DFT results

When Cd_{Al} in ordered ScIn0.5Al0.5O3 in R3, no. 146 (1 in 4) is calculated with DFT-r2SCAN, the substitution energy is 7.1 eV.
We ran PET-OMat-S (machine-learned potential) on Al_{Ge} in Ge3Hf3N8 in P-6, no. 174 (1 in 6) and found that its substitution energy is -1.4 eV.